Computed values

compound; symmetry; functional; computed bandgap [eV]
Pt2Co4AlGa5; I4/mmm; r2SCAN; 0.00